Simulation summary

Si–O bond breaking in Si(OH)3-OAl(OH)2(H2O) (a cluster representing aluminum silicate) via H3O⁺-assisted hydrolysis in water (3 added explicit waters, c(etchant) = 1 mol/L, along the associative path) was studied in ωB97M-V/C-PCM//B3LYP-D4 (remark: this method missed its lab check; the change with temperature is unreliable; the metal has fewer neighbors than in many solids, so may react far more easily than its film; the metal may hold too few waters; forms with a further bridge, which can be much lower, were left out), where its log10 of the Eyring rate per bond in s⁻¹ (80 °C, 1 mol/L of etchant) equals 0.7 and its log10 of the Eyring rate per bond in s⁻¹ (160 °C, 1 mol/L of etchant) equals 2.7.
water attack on cluster-modeled GeS2 (GeH2(OH)-SGeH3) with Ge-S bond rupture in aqueous solution (3 additional explicit water molecules, pure water, associative mechanism) was studied in ωB97M-V/C-PCM//B3LYP-D4 (remark: this method missed its lab check; rough, as its top isn't a saddle), where its log10 of the Eyring rate per bond in s⁻¹ (25 °C, in pure water) equals -3.1.
Within r²SCAN-D4/SMD//B3LYP-D4, the aqueous cleavage of the P-O bond of PO(OH)2-OPO(OH)2 (a cluster model of phosphosilicate glass) by F⁻ (3 added explicit waters, c(etchant) = 1 mol/L, along the associative path) (remark: this method missed its lab check) is found to have a log10 of the Eyring rate per bond in s⁻¹ (25 °C, 1 mol/L of etchant) of -3.2.
Within ωB97M-V/C-PCM//B3LYP-D4, the reaction of H3PO4 with Y(OH)2(H2O)–OY(OH)2(H2O) (model compound for Y2O3) that cleaves the Y–O linkage in aqueous solution (with 3 extra explicit water molecules and 1 M etchant, route where the new group first attaches to the metal) (remark: this method missed its lab check; the change with temperature is unreliable; the metal has fewer neighbors than in many solids, so may react far more easily than its film; the metal may hold too few waters; ωB97M-V's barriers on metals are below measured ones; forms with a further bridge, which can be much lower, were left out) is found to have a log10 of the Eyring rate per bond in s⁻¹ (80 °C, 1 mol/L of etchant) of 2.7 and a log10 of the Eyring rate per bond in s⁻¹ (160 °C, 1 mol/L of etchant) of 4.5.
Within PBE0-D3(BJ)/SMD//B3LYP-D4, water attack on cluster-modeled WO3 (WO2(OH)-OWO2OH) with W-O bond rupture in aqueous solution (no further explicit solvent waters, etchant at 1 M, hydrolysis pathway) (remark: this method missed its lab check; the change with temperature is unreliable; the metal has fewer neighbors than in many solids, so may react far more easily than its film; the metal may hold too few waters; ωB97M-V's barriers on metals are below measured ones; forms with a further bridge, which can be much lower, were left out) is found to have a log10 of the Eyring rate per bond in s⁻¹ (80 °C, in pure water) of 8.2 and a log10 of the Eyring rate per bond in s⁻¹ (160 °C, in pure water) of 8.1.
the aqueous cleavage of the Sc-N bond of ScCl2(H2O)-NHSc(OH)2(H2O) (a cluster model of ScN) by HF2⁻ (3 further explicit waters, etchant at 1 mol/L, a path on which the metal first binds the new group) was studied in ωB97M-V/C-PCM//B3LYP-D4 (remark: this method missed its lab check; the change with temperature is unreliable; rough, as its top isn't a saddle; the metal has fewer neighbors than in many solids, so may react far more easily than its film; the metal may hold too few waters; ωB97M-V's barriers on metals are below measured ones; forms with a further bridge, which can be much lower, were left out), where its log10 of the Eyring rate per bond in s⁻¹ (80 °C, 1 mol/L of etchant) equals 3.7.
the wet-etch step in which aqueous F⁻ breaks the Mo-O bond of the MoO3 cluster model MoO2(OH)-OMoO2OH (with 6 extra explicit water molecules and 1 M etchant, route where the new group first attaches to the metal) was studied in PBE0-D3(BJ)/SMD//B3LYP-D4 (remark: this method missed its lab check; the change with temperature is unreliable; rough, as its top isn't a saddle; the metal has fewer neighbors than in many solids, so may react far more easily than its film; the metal may hold too few waters; ωB97M-V's barriers on metals are below measured ones; forms with a further bridge, which can be much lower, were left out), where its log10 of the Eyring rate per bond in s⁻¹ (80 °C, 1 mol/L of etchant) equals 8.3.
Si–O bond cleavage in the hafnium silicate cluster model Si(OH)3–OHf(OH)3 by F⁻ in aqueous solution (3 added explicit waters, c(etchant) = 1 mol/L, along the associative path) was studied in LC-ωPBE-D3(BJ)/SMD//B3LYP-D4 (remark: this method missed its lab check; the metal has fewer neighbors than in many solids, so may react far more easily than its film; the metal may hold too few waters; forms with a further bridge, which can be much lower, were left out), where its log10 of the Eyring rate per bond in s⁻¹ (25 °C, 1 mol/L of etchant) equals 2.4.
Within LC-ωPBE-D3(BJ)/SMD//B3LYP-D4, the aqueous cleavage of the Si-N bond of Si(NH2)(OH)2-N(SiH3)2 (a cluster model of silicon nitride) by HF2⁻ with NH4⁺ (3 further explicit waters, etchant at 1 mol/L, its parts already together, associative path) (remark: this method missed its lab check; the change with temperature is unreliable; probably overstates the barrier, as another protonated group would leave first; ωB97M-V's Si-N barriers are far below those from measured etch rates) is found to have a log10 of the Eyring rate per bond in s⁻¹ (80 °C, 1 mol/L of preassociated etchant) of 7.0.
Within r²SCAN-D4/SMD//B3LYP-D4, the Zr-O bond-breaking reaction in wet etching of Zr silicate by aqueous H3PO4 (cluster model ZrF3-OSi(OH)3) (with 3 extra explicit water molecules and 1 M etchant, route where the new group first attaches to the metal) (remark: this method missed its lab check; the change with temperature is unreliable; the metal has fewer neighbors than in many solids, so may react far more easily than its film; the metal may hold too few waters; ωB97M-V's barriers on metals are below measured ones; forms with a further bridge, which can be much lower, were left out) is found to have a log10 of the Eyring rate per bond in s⁻¹ (80 °C, 1 mol/L of etchant) of 8.3 and a log10 of the Eyring rate per bond in s⁻¹ (160 °C, 1 mol/L of etchant) of 9.2.
Within ωB97M-V/C-PCM//B3LYP-D4, the aqueous cleavage of the Si-O bond of SiF3-OSiH3 (a cluster model of SiO2) by H3PO4 (6 further explicit waters, etchant at 1 mol/L, associative path) (remark: this method missed its lab check; the change with temperature is unreliable) is found to have a log10 of the Eyring rate per bond in s⁻¹ (80 °C, 1 mol/L of etchant) of 2.4 and a log10 of the Eyring rate per bond in s⁻¹ (160 °C, 1 mol/L of etchant) of 2.3.
the aqueous cleavage of the Sc-O bond of ScF2(H2O)-OSc(OH)2(H2O) (a cluster model of Sc2O3) by water (3 further explicit waters, in pure water, hydrolysis) was studied in ωB97M-V/C-PCM//B3LYP-D4 (remark: this method missed its lab check; the change with temperature is unreliable; the metal has fewer neighbors than in many solids, so may react far more easily than its film; the metal may hold too few waters; ωB97M-V's barriers on metals are below measured ones; forms with a further bridge, which can be much lower, were left out), where its log10 of the Eyring rate per bond in s⁻¹ (80 °C, in pure water) equals 5.1 and its log10 of the Eyring rate per bond in s⁻¹ (160 °C, in pure water) equals 6.3.
Within LC-ωPBE-D3(BJ)/SMD//B3LYP-D4, H3O⁺-mediated Si–N hydrolysis in the SiN_x cluster model Si(NH2)3-NH2 in aqueous acid (2 added explicit waters, c(etchant) = 1 mol/L, along the associative path) (remark: this method missed its lab check; the change with temperature is unreliable; ωB97M-V's Si-N barriers are far below those from measured etch rates) is found to have a log10 of the Eyring rate per bond in s⁻¹ (80 °C, 1 mol/L of etchant) of 7.2 and a log10 of the Eyring rate per bond in s⁻¹ (160 °C, 1 mol/L of etchant) of 8.5.
Within r²SCAN-D4/SMD//B3LYP-D4, the reaction in water in which H2O2, acting with HCl, oxidizes the Ge–Si bond of Ge(SiH3)3-SiH3 (a molecular model of SiGe) (microsolvated by 3 additional waters, 1 M etchant with its components preassociated, oxidation in a single step) (remark: this method missed its lab check; the change with temperature is unreliable; ωB97M-V's barriers for Ge and SiGe are far above those from measured etch rates) is found to have a log10 of the Eyring rate per bond in s⁻¹ (80 °C, 1 mol/L of preassociated etchant) of -1.4.
Within ωB97M-V/C-PCM//B3LYP-D4, the reaction of HF with Sc(OH)F(H2O)–NHSc(OH)2(H2O) (model compound for ScN) that cleaves the Sc–N linkage in aqueous solution (with 3 extra explicit water molecules and 1 M etchant, route where the new group first attaches to the metal) (remark: this method missed its lab check; the change with temperature is unreliable; the metal has fewer neighbors than in many solids, so may react far more easily than its film; the metal may hold too few waters; ωB97M-V's barriers on metals are below measured ones; forms with a further bridge, which can be much lower, were left out) is found to have a log10 of the Eyring rate per bond in s⁻¹ (80 °C, 1 mol/L of etchant) of 7.3.
Within ωB97M-V/C-PCM//B3LYP-D4, the wet-etch step in which aqueous F⁻ breaks the In-O bond of the In2O3 cluster model InF2(H2O)-OIn(OH)2(H2O) (with 3 extra explicit water molecules and 1 M etchant, route where the new group first attaches to the metal) (remark: this method missed its lab check; the metal has fewer neighbors than in many solids, so may react far more easily than its film; the metal may hold too few waters; ωB97M-V's barriers on metals are below measured ones; forms with a further bridge, which can be much lower, were left out) is found to have a log10 of the Eyring rate per bond in s⁻¹ (25 °C, 1 mol/L of etchant) of 2.4.